DFT results

crystal; space group; system; theory; remark; surface energy per unit area [J/m^2]
Au3Sn2Ge2; C2/m; (001) surface, 12.5 Å film; rev-vdW-DF2; doubtful: it includes the strain energy of another functional's geometry; 0.85
PtSnTe(100); Pca21; slab thickness = 9.7 Å; PET-OMAD-S (machine-learned potential); -; 0.83